Simulation summary

| crystal | symmetry | system | functional | remark | magnetic moment per atom [Bohr magnetons per atom] |
|---|---|---|---|---|---|
| V3ZnO6 | Cmmm, no. 65 | - | PBE+U | - | 0.50 |
| Cu2TlSe2O10 | C2/m, no. 12 | -1.5% isotropic strain within the (001) plane | PBE+U | - | 0.07 |
| IrAg3 | Pnnm | - | DFT-PBE | - | 0.13 |
| RuRhNiAl | F-43m, no. 216 | - | DFT (r2SCAN) | - | 0.50 |
| CaFeCO2 | P4/mmm, no. 123 | - | LAK | - | 0.38 |
| Mo4AlS8 | F-43m, no. 216 | at 1.5 GPa | AM05 | doubtful: the smearing may have much effect on the result | 0.01 |
| TiV2NbO8 | Cmm2 | +1.5% shear strain between [001] and [100] | r2SCAN+rVV10 | - | 0.25 |
| CoAlNi | P3m1, no. 156 | - | DFT-PBEsol | - | 0.00 |
| K2Fe3PdO6 | R-3m, no. 166 | - | PBE+U | - | 0.33 |
| Cu2VN2Br | P-6m2, no. 187 | - | DFT-PBE | - | 0.13 |
| CoNiCu | I4mm | +0.5% uniaxial strain along [110] | DFT-PBEsol | - | 0.73 |
| MnZnTi2O6 | R3, no. 146 | - | PBEsol+U | - | 0.50 |
| ScTiCu2 | P4/mmm, no. 123 | -3.6% isotropic strain within the (001) plane | DFT-PBEsol | - | 0.15 |
| KMn2F5 | Imma | - | DFT (r2SCAN) | - | 0.00 |
| IrV3O8 | C2/m | - | DFT-PBEsol | - | 0.13 |
| Cd6RuPtC2 | P4/mmm, no. 123 | - | DFT-PBE | - | 0.10 |